{"formula": "Au5Ge", "sg": "C2/m", "case": "on the lattice of Pt5Ge", "xc": "r2SCAN meta-GGA", "DOS near EF (about ±0.2 eV) [states/eV per atom]": 0.320}
{"formula": "Hf2 S2 Se4 Ta1", "sg": "P3m1, trigonal", "case": "under uniaxial strain of -1.6% in the [0001] direction", "xc": "r2SCAN+rVV10", "DOS near EF (about ±0.2 eV) [states/eV per atom]": 0.292, "strain energy [meV per atom]": 0.913, "axial stress under uniaxial loading (tensile positive) [GPa]": -0.714}
{"formula": "Co1 Ga3 Ge2 Sc3", "sg": "P-62m, hexagonal", "xc": "WC", "DOS near EF (about ±0.2 eV) [states/eV per atom]": 0.302}
{"formula": "Ba2 Bi5 In1", "sg": "I4mm, tetragonal", "case": "under uniaxial strain of -3.6% in the [110] direction", "xc": "GGA-PBEsol", "DOS near EF (about ±0.2 eV) [states/eV per atom]": 0.579, "strain energy [meV per atom]": 4.169, "axial stress under uniaxial loading (tensile positive) [GPa]": -1.086}
{"formula": "Cu1 Ni2 Sb1", "sg": "P4/mmm, tetragonal", "xc": "WC", "DOS near EF (about ±0.2 eV) [states/eV per atom]": 0.767, "mean carrier speed at the Fermi energy [10⁵ m/s]": 3.853}
{"formula": "La2ScTe", "sg": "R-3m", "xc": "r2SCAN meta-GGA", "DOS near EF (about ±0.2 eV) [states/eV per atom]": 0.917, "mean carrier speed at the Fermi energy [10⁵ m/s]": 2.457, "Voigt–Reuss–Hill shear modulus [GPa]": 19.96, "VRH Young's modulus [GPa]": 51.10, "elastic stiffness c11 [GPa]": 67.47, "elastic stiffness c12 [GPa]": 18.27}
{"formula": "Ta4AuC2Sb", "sg": "P-6m2", "xc": "GGA-PBEsol", "DOS near EF (about ±0.2 eV) [states/eV per atom]": 0.286}
{"formula": "Ni5 Pu1", "sg": "P6/mmm, hexagonal", "case": "(0001) biaxial strain, ε = +0.5%", "xc": "r2SCAN meta-GGA", "DOS near EF (about ±0.2 eV) [states/eV per atom]": 1.047, "spin polarisation of the electronic states near the Fermi level [%]": -2.59, "highest spin moment of any atom [μB]": 4.724}